DFT results

ordered Ag2Si0.5Ge0.5STe2 (space group Cm, no. 8), (1+1) SL
functional: HSE06
average bond length from Ge to its 4 closest atoms: 2.459 Å
average bond length from Si to its 4 closest atoms: 2.350 Å

HfZrNi2Si2Ge2 (space group Pm), 2 + 2 superlattice
functional: r2SCAN
average bond length from Ge to its 4 closest atoms: 2.526 Å
average bond length from Si to its 4 closest atoms: 2.441 Å

Zr2PtCo3Si2Ge2 (space group Pmm2, no. 25), (1+1) SL
functional: r2SCAN
average bond length from Ge to its 4 closest atoms: 2.331 Å